Simulation summary

Crystal, Space group, Case, Method, Remark, Result
Bi6MoO12, "R-3, No. 148", -, GGA-PBEsol, -, bulk modulus K 92 GPa
SrMg2F6, "P-31m, No. 162", -, GGA-PBEsol, -, static εr 6.2
TaW4Mo, P-3m1, "neutral Ta-on-W antisite (next to 3 Mo and 5 W), 36-atom cell, from the pure elements", r2SCAN+D3(BJ)+SOC, doubtful: it includes the strain energy of another functional's geometry, ΔEf -0.42 eV
ordered Rb0.5K0.5CdAs, "P-3m1, No. 164", -, r²SCAN, -, a 4.548 Å; lattice parameter c 10.39 Å
ordered In0.5Al0.5P0.75As0.25, "Cm, No. 8", "Sn dopant on an As site (Sn_As), 1-in-4 replacement", DSH, doubtful, total spin moment per cell 0.250 μ_B; largest on-site spin moment 0.042 μ_B
HfCrAlC, "P-6m2, No. 187", "Zn dopant on an Al site (Zn_Al) (next to 6 Al and 6 Cr), 1-in-8 replacement", r2SCAN+rVV10, -, N(E) within ~0.4 eV of EF 0.386 states/eV per atom; spin polarization ratio near the Fermi energy 12.05 %; total spin moment per cell 14.87 μ_B; largest on-site spin moment 2.005 μ_B
CaMgB8, Pmn21, -, HSE, -, calculated VBM–CBM gap 0.35 eV
Mg4YPt2, "P4_2/mnm, No. 136", "(001) slab, d_slab = 8.9 Å", GGA-PBEsol, -, E_vac − EF 3.88 eV
SbTe, "P-3m1, No. 164", "Ta dopant on a Sb site (Ta_Sb) (site 1 of 3), 1-in-18 replacement", MS-B86bl, "doubtful: the moment doesn't fit the electron count, so bands are partly filled on this k-mesh", total spin moment per cell 1.87 μ_B; largest on-site spin moment 1.029 μ_B
ordered In0.6Al0.4P, "Cm, No. 8", "Pb dopant on an Al site (Pb_Al) (site 1 of 2), 1-in-6 replacement", HSE, "doubtful: the k-mesh, or the interpolation on it, may be too coarse", total spin moment per cell 1 μ_B; largest on-site spin moment 0.107 μ_B
SrLa2Ag, "P4mm, No. 99", "Y dopant on a Sr site (Y_Sr), 1-in-8 replacement", r²SCAN, -, substitution energy E_sub 0.14 eV
4H-Ag, -, "(11-20) slab, d_slab = 8.6 Å", HSE03, doubtful, N(E) within ~0.2 eV of EF 0.128 states/eV per atom